Calculated properties

compound  space group  theory  band centre from the valence band top (filled shells, Te 5s) [eV]  electrons per atom (filled shells, Te 5p)  band centre from the valence band top (filled shells, Te 5p) [eV]
HfMnBa2Te5  No. 36  r2SCAN+rVV10  -10.48  4.9  -2.06